First-principles data

Crystal & Space group & Functional & Bulk modulus K [GPa] \\
\hline
Hf2MnZn6 & P-3m1 & r2SCAN & 111 \\
NdCoSi & P4/nmm & r2SCAN & 68 \\